According to PET-OMat-S (machine-learned potential), Zr$_4$CAs$_4$ (I4/mmm) has a lowest optical phonon at the zone centre (negative if imaginary) of 23.53 cm⁻¹.
According to optB88-vdW, neutral interstitial hydrogen in nevskite (BiSe) (Bi-rich environment, 36 atoms per supercell) (remark: doubtful: it includes the strain energy of another functional's geometry) has a formation energy of 1.34 eV.
At the DFT-PBEsol level, HfZrN2 (P4/mmm) shows a lowest optical phonon at the zone centre (negative if imaginary) of 177.7 cm⁻¹.
In experiments on BaTiO3 (P4mm), the band gap is 3.3 eV (n-type). At the PBE+U level, neutral interstitial hydrogen in tetragonal BaTiO$_3$ (P4mm) (40-atom simulation cell) shows a calculated widest gap near the Fermi level of 1.445 eV and a calculated gap between filled and empty levels of 0.438 eV.